Simulation summary

SevenNet-0 (machine-learned potential) predicts that the (100) surface of NiFe (C2/m) (4.1 Å film) (remark: doubtful) has an E_surf of 1.70 J/m^2.
Experimentally, VBr3 (R-3) has a = 6.4, c = 18.53 Å (FeCl3 type, 298 K) and a density of 4.41 g/cm³ (X-ray density). rev-vdW-DF2 gives BiI3-type VBr3 a unit-cell parameter a of 6.330 Å, a c-axis length of 18.20 Å, a density of 4.585 g/cm^3, a mean nearest-neighbour distance of 2.527 Å and an average interlayer spacing of 6.067 Å.
DFT-PBEsol predicts that a Sb-on-Sn substitution (Sb(Sn)) in GeSiCSn (P3m1) (1 in every 9 substituted) has a DOS near EF (about ±0.4 eV) of 0.142 states/eV per atom.
rVV10 gives MoTiS4 (P-1) a DOS near EF (about ±0.4 eV) of 0.590 states/eV per atom.